Mo2RuV3 (No. 123), (110) surface plane, thickness t = 6.4 Å by PET-OMat-S (machine-learned potential) -> surface energy 2.71 J/m2
Cr8GaTa3 (No. 156), neutral missing chromium atom (site 1 of 4), cell size N_atoms = 36 by r2SCAN-L -> density of states within about 0.4 eV of the Fermi level 0.867 states/eV per atom
BaZnGa (P63/mmc), (11-20) surface, 8.7 Å film by PET-OMat-S (machine-learned potential) -> surface energy 0.56 J/m2
InScTe3 (No. 36) by DFT (r2SCAN) -> hole mass (harmonic mean over directions) 0.407 m_e
Nb2VMo (Fm-3m), (110) surface, 6.7 Å film by hybrid DFT (HSE06) -> density of states within about 0.2 eV of the Fermi level 0.949 states/eV per atom
Cd10SSe5Te4 (P1), neutral Se vacancy (site 5 of 5), 40-atom cell, from the pure elements by DFT (r2SCAN) -> formation energy 2.81 eV
AgKSe (No. 129), gold-for-silver substitution, 1 out of 8 by DFT (LDA) (remark: doubtful: it includes the strain energy of another functional's geometry) -> substitution energy 0.54 eV
PdCuZnAl (F-43m), (110) surface, 8.4 Å film by DFT (PBEsol) -> density of states within about 0.2 eV of the Fermi level 0.347 states/eV per atom
MgO6Sn4Zn (No. 8), sheet, 1L nanosheet by r2SCAN+D3(BJ) -> computed smallest direct gap 2.761 eV
Ga2In3Mg4 (No. 12) by DFT (PBEsol) -> density of states within about 0.2 eV of the Fermi level 0.411 states/eV per atom
MgSnCoF6 (P312), (11-20) surface, 10.6 Å film by HISS -> largest spin moment on one atom 2.735 μB
Al3CuNiPdY3 (No. 143), neutral missing yttrium atom, 27-atom supercell, referenced to the pure elements by r2SCAN+rVV10 -> formation energy 3.64 eV